According to r²SCAN+U+rVV10, TlWCl6 (P42/mmc, No. 131) has a theoretical density of 4.33 g/cm³ and an E_hull (compound itself excluded from the hull) of 26 meV/atom.
At the DD-r²SCANH with spin-orbit coupling level, NeSrTa2O6 (P4/mmm, No. 123) shows a DD-r²SCANH Eg(min. direct) − Eg(fundamental) of 0.52 eV.
According to r²SCAN, Ba2Cu2CdS4 (P-4m2, No. 115) has a calculated smallest direct gap of 0.93 eV.
According to HSE06, half-Heusler HfRhAs (F-43m, No. 216) has a calculated smallest direct gap of 0.99 eV.
At the the filling of voids (a learned potential's choice of filling) level, HoIn (Pm-3m, No. 221) (element: H) shows an incorporated H content x (atoms/f.u.) of 3.
According to r²SCAN, Sc2FeIr3 (P63/mmc, No. 194) has a heat of formation of -0.78 eV/atom.
According to r²SCAN, LiGe2N3 (Cmc21, No. 36) has a theoretical density of 4.86 g/cm³, an E_hull (compound itself excluded from the hull) of -133 meV/atom and an E_coh of 4.40 eV/atom.
At the r²SCAN level, Ba2MgCl6 (P21/c, No. 14) shows a r2SCAN high-frequency relative permittivity of 2.94.
According to HSE06, Al3HTe4 (C2) (no spin) has a heat of formation of -0.35 eV/atom.
According to r²SCAN+rVV10, Na3PaSe4 (P2/c, No. 13) has a shear modulus of 19 GPa and an E-modulus of 48 GPa.
At the r²SCAN+rVV10 level, Ag2HgBr4 (Fd-3m, No. 227) shows a heat of formation of -0.46 eV/atom.
At the r²SCAN level, ZrTiNi6 (P63/mmc, No. 194) shows a theoretical density of 8.43 g/cm³, an E_coh of 5.21 eV/atom and a N(EF) of 0.201 per eV per atom.